DFT results

hydrogen interstitial close to the amorphous Al2O3/amorphous SiO2 interface, 4.3 Å inside a-SiO2 from interface 2, coordinated by 1 O (q = +1) or 1 Si (q = -1); HSE (remark: one site in one model; a metastable level; its rebonding leaves an atom further out short of a bond; the H stays a proton, with its electrons on the stack's own atoms; its depth differs with its charge; this method missed its lab check; includes rebonding); vertical level above valence band of amorphous Al2O3 (charge 0 to +1): 1.51 eV; relaxation energy after the vertical transition (charge 0 to +1): 3.15 eV; mass-weighted displacement ΔQ between the charge states (+1/0): 9.7 amu^½ Å